First-principles data

compound  space group  system  method  remark  result
YIn(AsO4)2  I-4m2  -  r²SCAN  signs depend on the cell's orientation  ions' part of the Pockels coefficient (r13) 0.24 pm/V; ions' part of the Pockels coefficient (r51) -0.35 pm/V
CaMn3O(PO4)3  P21/m, No. 11  at 300 K  r2SCAN+U  -  median free path (heat carriers) 3.1 nm; median speed (heat carriers) 2.6 km/s; median lifetime (heat carriers) 1.4 ps
BaNd2CuO5  P4/mbm, No. 127  -  r²SCAN  -  mean phonon frequency (Ba) 95 cm-1; mean phonon frequency (Nd) 149 cm-1; mean phonon frequency (Cu) 232 cm-1; mean phonon frequency (O) 357 cm-1
YAgP2S6  P-31c, No. 163  hole-type charge carriers  r2SCAN+SOC  -  Seebeck coefficient at 300 K (doping 1e+18 per cm³) 711 μV/K; Seebeck coefficient at 300 K (doping 1e+19 per cm³) 513 μV/K; Seebeck coefficient at 300 K (doping 1e+20 per cm³) 315 μV/K; Seebeck coefficient at 300 K (doping 1e+21 per cm³) 126 μV/K
ordered Hg0.8Cd0.2S  P3m1, No. 156  -  r2SCAN+rVV10  without LO-TO splitting  highest zone-center phonon 294 cm⁻¹
Al2VCl8  C2/c, No. 15  -  r2SCAN+U+rVV10  -  nearest neighbours (Al–Cl) 2.09 Å; nearest neighbours (V–Cl) 2.50 Å
zinc(II) nitrate (Zn(NO3)2)  R-3, No. 148  electrons in the conduction band  r2SCAN+SOC  The electrons are so heavy that they may hop rather than move in bands, which the calculation assumes  highest power factor over relaxation time (300 K) 6.3 ×10¹⁰ W/(m K² s); highest power factor over relaxation time (600 K) 7.5 ×10¹⁰ W/(m K² s); highest power factor over relaxation time (900 K) 8.1 ×10¹⁰ W/(m K² s)
Sc3PdAu2In3  P-62m, No. 189  -  r²SCAN  -  rms displacement at 298 K (In, c) 0.097 Å; rms displacement at 298 K (In, perpendicular to c) 0.082 Å